Calculated properties

Formula  Case  Functional  Remark  Height of its centre of mass above the sheet's mid-plane [Å]  Lateral distance of its centre of mass from the defect's centre [Å]  Bader charge of the molecule [e]  Shortest distance from the molecule's H to the sheet's H [Å]  Shortest distance from the molecule's H to the sheet's B [Å]  Shortest distance from the molecule's C to the sheet's H [Å]
one CH₄ molecule on suspended monolayer h-BN containing an 16-atom pore of four rings fused as in pyrene, edged by 10 atoms each terminated with one H  the relaxed defect's two sides differ, and one is called the upper, at the transition state for passing through  r2SCAN+rVV10  the top lies outside the opening, and another way may avoid it  -2.05  1.61  0.00  2.37  3.21  3.19